First-principles data

formula; symmetry; case; theory; remark; result
CoCp2 adsorbed on bare cubic TaN(100), distorted; -; coverage 0.65 per nm², intact; r2SCAN+rVV10; "the program warned about an electronic state; partly dissociated, with a bond stretched by over 18%; the thin slab distorts; the surface is metastable, as it has a lower form"; "surface preparation energy (distortion to the adsorption geometry) 1.00 eV; distortion energy of the adsorbate, E_dist,ads 4.75 eV; interaction energy between the deformed adsorbate and the deformed surface -7.85 eV; nonlocal dispersion component of E_ads -1.05 eV"
CHNC(CH3)NC* on Co/Si-terminated CoSi(100); -; -; rev-vdW-DF2; -; "shortest C–Co bond length between adsorbate and surface 1.75 Å; shortest N–Co bond length between adsorbate and surface 1.88 Å; shortest C–Si bond length between adsorbate and surface 1.90 Å; longest intra-adsorbate C-N bond length 1.39 Å; r(C–C) within the adsorbate 1.49 Å"
BH2OC(CH3)(CHC(CH3)(O))* → BH2* + acac* on Cu(111); -; acac: acetylacetonate; optB88-vdW//rev-vdW-DF2; the same calculation in rev-vdW-DF2 missed its lab check; "activation energy from the adsorbed reactant 0.98 eV; transition-state energy relative to the gas-phase reactant 0.78 eV"
polar orthorhombic (Pca21) HfO2 with Y on 6.25% of the cation sites and compensating vacancies on 1.56% of the O sites; -; stress-free, one quasi-random Hf30Y2O63 cell; DFT (r2SCAN); -; "lattice constant a 5.261 Å; unit-cell edge b 5.046 Å; c lattice parameter 5.088 Å"
Cu2O; Pn-3m; interstitial Mo; hybrid DFT (HSE06); this charge state isn't settled; nearest-neighbour Mo–O distance, charge state 0 1.82 Å
aqueous Ga(OH)2(H2O)-PH2 + OH⁻ reaction (Ga–P cleavage, GaP cluster model); -; 1 further explicit water, etchant at 1 mol/L, hydrolysis; ωB97M-V/SMD//B3LYP-D4; "this method missed its lab check; the metal has fewer neighbors than in many solids, so may react far more easily than its film; the metal may hold too few waters; with so few waters the separated reactants lie too high, so the etchant seems too reactive; ωB97M-V's barriers on metals are below measured ones"; "ΔG‡ at 25 °C (maximum rise in G from the reactants or any prior minimum) 99.4 kJ mol⁻¹; log10 k (Eyring, per bond, k in s⁻¹, 25 °C, 1 M etchant) -4.6"
tetragonal lead(II) titanate; -; Cr_i; r2SCAN with HSE06 band edges; a lower state may be missing; "ZPL of the conduction-band-to-defect transition (initial charge state +3) 2.14 eV; reorganisation energy λ for electron capture by a centre of charge +3 0.41 eV; mean energy of the phonons coupled to electron capture by a center of charge +3 56 meV; HR factor S, lower limit (e⁻ capture, charge state +3) 7.3; classical electron capture barrier ΔE_b (initial charge +3) 1.84 eV; free-to-bound emission linewidth at 300 K (electron capture in charge state +3) 0.40 eV"
zinc-blende GeSi; F-43m, No. 216; B_Ge; DD-RSH-CAM + a hydrogenic model with r2SCAN's band mass; this method missed its lab check; "acceptor ionization energy (−1/0) 0.03 eV; (−1/0) acceptor level below the conduction band 0.98 eV"